HSE03 run on GeSi₂ (Cm) finished: theoretical largest energy gap near the Fermi level = 0.692 eV, theoretical energy of the lowest unoccupied state relative to the highest occupied state = 0.692 eV
PBE+D3(BJ) run on tantalum disulphide (R3̄m) finished: electronic density of states near the Fermi level (within about 0.2 eV) = 0.471 states/eV per atom, Fermi-surface average of vF = 5.488 10⁵ m/s
PBEsol run on orthorhombic PdSn finished: electronic density of states near the Fermi level (within about 0.4 eV) = 0.262 states/eV per atom
r2SCAN run on HfZrCN (112̄0) surface (R3m), film thickness 9.7 Å finished: electron work function = 3.05 eV
LDA run on Ga2TeSe (P-6m2), neutral Se vacancy, 32-atom cell, from the pure elements (remark: doubtful: it includes the strain energy of another functional's geometry) finished: formation energy = 3.23 eV
PET-MAD-S 1.6+D3(BJ) (machine-learned potential) run on 4H-stannic selenide (P6₃mc), atomically thin sheet, number of layers: 3 finished: cleaving energy = 0.32 J m⁻²
rev-vdW-DF2 run on ScGe₂SbTe₅ (P3m1), neutral antimony-on-germanium antisite (site 1 of 2), 36-atom simulation cell finished: mean outward NN displacement Δr around the defect = 0.079 Å, max. displacement of host atoms = 0.127 Å
revPBE run on cubic palladium diselenide, neutral palladium monovacancy, 24-atom simulation cell finished: electronic density of states near the Fermi level (within about 0.4 eV) = 0.563 states/eV per atom
MACE-MPA-0 (machine-learned potential) run on Cu4SeSO10 (Cm) finished: isotropic shear modulus μ (Hill approximation) = 17.74 GPa, modulus of elasticity (Hill average) = 48.59 GPa, maximum phonon frequency at Γ (simulation cell) = 1099 1/cm, formation energy referenced to the C2/m phases of Cu₂SO₅ and Cu₂SeO₅ = 4.659 meV atom⁻¹
LDA run on dhcp aluminium (0001) surface, film thickness 11.8 Å finished: theoretical bandgap energy = 0.00 eV; vs experimental value: bulk Al (phase not stated): band gap = 0 eV (a metal, no gap)
PBE run on D019 MoCo₃ (P6₃/mmc) finished: net magnetization = 0.23 Bohr magnetons per atom
r2SCAN run on Cd₃ZnSe₂Te₂ (P3m1), gallium substitutional on zinc, 1-in-4 replacement finished: lattice constant a = 4.431 Å, cell length c = 14.44 Å, mean distance between the dopant and its 4 nearest neighbours = 2.679 Å, ΔV_atom/V_atom = 1.011 %